Simulation summary

At the DFT-PBE level, YGaSc4N6 (P2/c) (2 + 2 superlattice) shows a mean separation ⟨d⟩ between yttrium and its 6 closest neighbors of 2.351 Å and a mean separation ⟨d⟩ between gallium and its 6 closest neighbors of 2.272 Å.